{"compound": "NiRhCo8", "space_group": "P4/m", "method": "PBEsol+SOC", "remark": "doubtful: it includes the strain energy of another functional's geometry", "alloy formation enthalpy from the I4/m parent compounds RhCo4 and NiCo4 [meV per atom]": 3.136}